First-principles data

CsKNa2Li12Si4O16 (space group I4/m, no. 87) by r²SCAN => elastic constant (C16) -7.1 GPa
ruthenium monosilicide (space group Pnma, no. 62) by r²SCAN => elastic constant (C11) 431 GPa, elastic constant (C12) 167 GPa, elastic constant (C13) 182 GPa, elastic constant (C22) 303 GPa, elastic constant (C23) 148 GPa, elastic constant (C33) 457 GPa
CrSn2 (space group Fddd, no. 70) by r²SCAN => elastic constant (C11) 75.3 GPa, elastic constant (C12) 37.2 GPa, elastic constant (C13) 41.3 GPa, elastic constant (C22) 92.9 GPa, elastic constant (C23) 41.9 GPa, elastic constant (C33) 104 GPa
Th7Co3 (space group P63mc, no. 186) by r²SCAN => elastic constant (C11) 111 GPa, elastic constant (C12) 64.9 GPa, elastic constant (C13) 51.9 GPa, elastic constant (C33) 106 GPa, elastic constant (C44) 19.4 GPa
clinopyroxene CaFeGe2O6 by r²SCAN+U => elastic constant (C46) 4.0 GPa
Hf2FePd9 (space group P4/mmm, no. 123) by r²SCAN => elastic constant (C11) 273 GPa, elastic constant (C12) 148 GPa, elastic constant (C13) 149 GPa, elastic constant (C33) 270 GPa, elastic constant (C44) 110 GPa, elastic constant (C66) 107 GPa
GaV2O5 (space group C2/c, no. 15) by r²SCAN+U => elastic constant (C44) 70.5 GPa, elastic constant (C55) 73.0 GPa, elastic constant (C66) 108 GPa, elastic constant (C15) -1.9 GPa, elastic constant (C25) 3.6 GPa, elastic constant (C35) -10.3 GPa
C10H11NO8Zn (space group P21, no. 4) by r²SCAN+rVV10 => elastic constant (C44) 24.5 GPa, elastic constant (C55) 25.3 GPa, elastic constant (C66) 20.6 GPa, elastic constant (C15) 12.3 GPa, elastic constant (C25) 1.1 GPa, elastic constant (C35) 24.7 GPa